DFT results

Na2BeSnF6 in P1 was studied in r2SCAN, where its energy separation ΔE to the next valence band equals 2.53 eV.
Within r2SCAN, Y<sub>2</sub>MgNi<sub>2</sub> in Immm, no. 71 is found to have an electric field gradient V<sub>zz</sub> at Y of 2.83 ×10²¹ V/m², an EFG asymmetry parameter η at the Y site of 0.03, an electric field gradient V<sub>zz</sub> at Mg of 2.31 ×10²¹ V/m², an EFG asymmetry parameter η at the Mg site of 0.33, a magnitude of the Mg quadrupole coupling constant of 11.1 MHz and a highest ν<sub>NQR</sub>(Mg) of 3.26 MHz.